- amorphous InGaZnO4, Zn atom (bonded to 4 O; 3.39 Å from the defect) at an O vacancy holding one H (charge +1; as H on metal; the missing O was bonded to 1 In, 1 Ga and 2 Zn; nearest metals Ga at 2.0 Å, Zn at 2.2 Å, Zn at 2.4 Å, In at 3.0 Å and Ga at 3.1 Å): DFT-r2SCAN (remark: such values missed their lab check; a learned potential made the glass; the sign means little, as η is near 1) zinc-67 quadrupolar coupling C_Q 27.6 MHz, quadrupolar asymmetry parameter η_Q 0.92